DFT results

crystal  symmetry  system  functional  result
Cu2GeSSe2  #36  -  DFT-r2SCAN  atomic volume 20.4 Å³/atom
ZrVTe4  P-3m1  1 + 1 superlattice  DFT (LDA)  magnetic moment per atom 0.20 μB/atom
LuGe  Cmcm  -  HSEsol+SOC  calculated E_gap 0.00 eV
intermetallic CoPtNi  #187  -  EAM (force field)  elastic constant C44 44.86 GPa; ν_H 0.366; polycrystalline P-wave velocity 4.742 km s⁻¹; v_t (polycrystal) 2.182 km s⁻¹; Debye temperature Θ_D from the average sound velocity 321.2 K